Simulation summary

MS2 predicts that MoSi in Pm-3m, cubic has a density of states within about 0.2 eV of the Fermi level of 1.171 states/eV per atom and a mean Fermi velocity of 4.373 10⁵ m/s.